* Si, complex formed by Te on a lattice site and Ga on a lattice site, charge 0, spin 1/2, about C3v symmetry, nucleus: Si with 4 Si at 2.36 Å, 4.48 Å from the atom with the most spin, mean of 3 alike, the higher in isotropic coupling's size of 2 such: PBEsol on HSE06 geometries (remark: the cell is far too small for this state; sensitive to the k-mesh) net unpaired spin inside the atomic Voronoi polyhedron 0.004 electrons
* cubic Au (space group #225), self-supporting film (orientation (111), thickness 0.71 nm), 3 layers of atoms, upper face decorated with ordered fluorine adatoms (6.8 nm⁻²), J ∥ [10-1], T = 300 K, decomposed by projected weight in spheres around the atoms: DFT-r2SCAN ballistic conductance fraction on the F adatoms 6.0 %, G_layer/G_total (ballistic, layer 1 from the top) 28.0 %, G_layer/G_total (ballistic, layer 2 from the top) 31.6 %, G_layer/G_total (ballistic, layer 3 from the top) 34.4 %
* antimonselite (Sb2Se3), interstitial Ni: r2SCAN+rVV10 with HSE06 band edges (remark: a lower state may be missing; less sure for a partly filled d or f shell) (0/+) level relative to the valence band maximum 0.66 eV, (0/+) level's depth below the conduction band minimum 0.75 eV
* amorphous Ga-Zn mixed oxide with a molar Ga-to-Zn ratio of 1:5, Ga atom (bonded to 4 O; 3.69 Å from the defect) at an O vacancy (charge 0; the missing O was bonded to 1 Ga and 3 Zn; nearest metals Ga at 1.6 Å, Zn at 1.7 Å, Zn at 2.6 Å, Zn at 2.8 Å and Ga at 3.2 Å): DFT-r2SCAN (remark: not checked against measurements; a learned potential made the glass; with the core hole its sign may differ) Ga 1s BE shift (initial state only) vs. mean Ga BE of the defect-free film -0.05 eV, Ga 1s BE shift (initial state only, same atom, defective minus pristine) -0.05 eV
* ZrHfO4 (space group #7), complex formed by interstitial H and a W-for-Hf substitution, polar orthorhombic phase, Hf and Zr in alternate (001) planes, charge -2, C1 symmetry, local vibrational mode: the highest of 3, mainly a stretch of W-H: DFT-r2SCAN harmonic frequency 1979 cm-1, harmonic vibrational frequency of the deuterated defect (H → D) 1406 cm-1
* the reactant complex of the gas-phase protolysis In(CH3O)2Cl + CH3OH → In(CH3O)3 + HCl, singlet: r2SCAN-D4//ωB97X-D3(BJ) (remark: not checked against measurements) 298 K enthalpy referenced to the isolated reactants -82.6 kJ/mol
* rock-salt MgO with 2 Sc for Mg and 2 N for O in 16 formula units, lowest arrangement found, stress-free, space group Fmmm, pseudocubic axes a ≤ b ≤ c, single domain at 0 K and fixed strain: r2SCAN+rVV10 with PBEsol's Born charges and ε∞ (remark: not checked against measurements; r2SCAN+rVV10 misses the rise in permittivity seen in real (Be,Mg)O films) relative permittivity ε_r in the c direction from the D–E chord between ±1 MV/cm 12.3, induced polarisation along the c axis at 1 MV/cm 1.00 μC/cm², W_st (1 MV/cm, E ∥ c) 0.50 J/cm³
* aqueous-phase scission of the Si-N linkage of the cluster Si(OH)3-NHSi(OH)3 (model for Si3N4) by HO2⁻, keeping the anion's O-O bond unbroken, 3 additional explicit water molecules, 1 M etchant, associative mechanism: PBE0-D3(BJ)/SMD//B3LYP-D4 (remark: this method missed its lab check; the change with temperature is unreliable; ωB97M-V's Si-N barriers are far below those from measured etch rates) log10 of the per-bond transition state theory rate in s⁻¹ at 80 °C in 1 M etchant 5.6
* anatase TiO2 (space group #141), Fe-for-Ti substitution, total magnetic moment 4 μB for q = +2 and 3 μB for q = +1: HISS (remark: the same atoms are lower as another defect; the spin is unsure; a lower electronic state was found; such values missed their lab check) E_em^vert (e⁻ capture, initial q = +2) 1.86 eV
* gaseous Ta(NtBu)(NEt2)2, name: (tert-butylimido)bis(diethylamido)tantalum: G0W0@ωB97X-D3(BJ)//ωB97X-D3(BJ) (remark: not checked against measurements) negative of the energy of occupied level 25 relative to vacuum, counted from the highest, degenerate levels grouped 20.7 eV, negative of the energy of occupied level 26 relative to vacuum, counted from the highest, degenerate levels grouped 21.8 eV, negative of the energy of occupied level 27 relative to vacuum, counted from the highest, degenerate levels grouped 22.0 eV, negative of the energy of occupied level 28 relative to vacuum, counted from the highest, degenerate levels grouped 22.8 eV, negative of the energy of occupied level 29 relative to vacuum, counted from the highest, degenerate levels grouped 24.3 eV, negative of the energy of occupied level 30 relative to vacuum, counted from the highest, degenerate levels grouped 25.8 eV
* hexagonal Y (space group #194), cleavage along the (10-10) plane, split where the atomic layer spacing is 2.13 Å: DFT-r2SCAN (remark: a lower, probably false magnetic state was set aside) rigid decohesion energy at an opening of 0.15 Å 0.026 J m⁻², rigid decohesion energy at an opening of 0.3 Å 0.095 J m⁻², rigid decohesion energy at an opening of 0.45 Å 0.190 J m⁻², rigid decohesion energy at an opening of 0.6 Å 0.301 J m⁻², rigid decohesion energy at an opening of 0.8 Å 0.467 J m⁻², rigid decohesion energy at an opening of 1.05 Å 0.691 J m⁻²
* the reaction Ru(acac)2(CO)2* → Ru(acac)(CO)2* + acac* on Ru(0001) precovered with 3.8 NH per nm², 1.59 nm² cell, acac: acetylacetonate: optB88-vdW//rev-vdW-DF2 (remark: the same calculation in rev-vdW-DF2 missed its lab check on clean surfaces' barriers; any barrier to entering the layer is left out; DFT didn't follow the whole path) apparent activation energy relative to the gas-phase reactant -1.52 eV
* a 6-atom Mn cluster on bare C54-TiSi2(001), unreacted with the surface: DFT-PBEsol (remark: the same calculation in r2SCAN+rVV10 missed its lab check; rests on an intact structure that is metastable against reacting with the surface; the thin slab distorts; the surface is metastable, as it has a lower form) energy change on going from the flat-lying to the heaped or upright form -0.04 eV
* an extra Mo atom in amorphous GeS2, charge 0, mean over cells: HSE06 on r2SCAN geometries (remark: not checked against measurements; a learned potential made the glass; a saddle is unconfirmed; the guest binds to a flaw of the glass in some cells; a lower path may be missing) diffusion barrier for 10 Å of travel starting at the global-minimum site 2.79 eV
* cubic CoSi2 (space group #225), Sb on Si's site near Si on Co's site: DFT-PBEsol (remark: not checked against measurements; probably only metastable against splitting into two defects) formation energy referenced to Sb substituting for Co -0.20 eV
* CH4/InAs(110), clean surface, non-dissociative adsorption, θ = 0.64 nm⁻²: rev-vdW-DF2//r2SCAN+rVV10 (remark: the same calculation in r2SCAN+rVV10 missed its lab check) E_ads (negative for stable adsorption) -0.15 eV